Computed values

monoclinic aluminum indium sulfide Al3InS6 in Cm (+3% biaxial strain parallel to (001), zero out-of-plane strain) was studied in SCAN+rVV10, where its elastic strain energy equals 11.12 meV/atom and its average in-plane normal stress (+ tensile, − compressive) equals 2.395 GPa.

Within DFT (r2SCAN), cubic C in Fd-3m (+2.25% shear deformation between [001] and [110]) is found to have an elastic strain energy of 5.230 meV/atom and a shearing stress (τ) of 13.20 GPa.

Within PET-OMAD-S (machine-learned potential), Ruddlesden-Popper Sr2TiO4 in I4/mmm (+1% biaxial strain in the (110) plane) is found to have an elastic strain energy of 2.177 meV/atom and an average in-plane normal stress (+ tensile, − compressive) of 2.548 GPa.

Within DFT (r2SCAN), tetragonal Al3As2Sb in I-4m2 ((110) biaxial strain, ε = +0.75%) is found to have an elastic strain energy of 0.926 meV/atom and an average in-plane normal stress (+ tensile, − compressive) of 0.790 GPa.

trigonal Ba2BrH3 in P-3m1 (+4.5% shear deformation between [11-20] and [1-100]) was studied in DFT-PBEsol, where its elastic strain energy equals 2.937 meV/atom and its shearing stress (τ) equals 1.007 GPa.

monoclinic Cl2I4Rb2Zr in C2/m ((001) biaxial strain, ε = +1%) was studied in DFT (r2SCAN), where its elastic strain energy equals 0.676 meV/atom and its average in-plane normal stress (+ tensile, − compressive) equals 0.270 GPa.

rhombohedral intermetallic Ba2Rh2Zn in R-3m ((0001) biaxial strain, ε = -1.6%) was studied in DFT (r2SCAN) (remark: doubtful: two programs disagree under PBEsol), where its elastic strain energy equals 7.500 meV/atom.

CaC2-type C2Y ((001) biaxial strain, ε = -1%) was studied in PET-OMat-S (machine-learned potential), where its elastic strain energy equals 2.171 meV/atom and its average in-plane normal stress (+ tensile, − compressive) equals -2.526 GPa.